DFT results

Ga2Pt3Mg2 (R-3m) by DFT-r2SCAN => nearest neighbours (Pt–Ga) 2.53 Å, nearest neighbours (Mg–Pt) 2.76 Å
NiTmGe3 (Cmmm) by DFT-r2SCAN => nearest neighbours (Ni–Ge) 2.26 Å, nearest neighbours (Tm–Ge) 3.04 Å
CdCeNa2Se4 (P2/m) by r²SCAN+rVV10 => nearest neighbours (Cd–Se) 2.83 Å, nearest neighbours (Ce–Se) 2.84 Å, nearest neighbours (Na–Se) 2.93 Å
Ir6LaGe4 (P-6m2) by DFT-r2SCAN => nearest neighbours (Ir–Ge) 2.47 Å, nearest neighbours (La–Ge) 3.14 Å
Pu2O3 (Ia-3) by DFT-r2SCAN => nearest neighbours (Pu–O) 2.31 Å
ReNiF6 (R-3) by r²SCAN+U => nearest neighbours (Re–F) 1.96 Å, nearest neighbours (Ni–F) 2.00 Å
RbTlGeSe3 (C2/m) by r²SCAN+rVV10 => nearest neighbours (Ge–Se) 2.31 Å, nearest neighbours (Tl–Se) 3.05 Å, nearest neighbours (Rb–Se) 3.44 Å
InCuLa2Se5 (Pnma) by DFT-r2SCAN => nearest neighbours (Cu–Se) 2.40 Å, nearest neighbours (In–Se) 2.70 Å, nearest neighbours (La–Se) 3.05 Å
AlY6Si2 (Immm) by DFT-r2SCAN => nearest neighbours (Si–Si) 2.37 Å, nearest neighbours (Y–Si) 2.87 Å, nearest neighbours (Y–Al) 3.11 Å
C32H36Cl2N4O4Ru (P-1) by r²SCAN+rVV10 => nearest neighbours (H–O) 0.98 Å, nearest neighbours (H–C) 1.08 Å, nearest neighbours (C–O) 1.22 Å, nearest neighbours (N–C) 1.30 Å, nearest neighbours (C–C) 1.38 Å, nearest neighbours (N–Ru) 2.07 Å
Sn6PoSe5 (C2/m) by r²SCAN+rVV10 => nearest neighbours (Sn–Se) 2.91 Å, nearest neighbours (Sn–Po) 3.15 Å
RhRuSrSb2 (I-4m2) by DFT-r2SCAN => nearest neighbours (Rh–Sb) 2.59 Å, nearest neighbours (Ru–Sb) 2.59 Å, nearest neighbours (Sr–Sb) 3.48 Å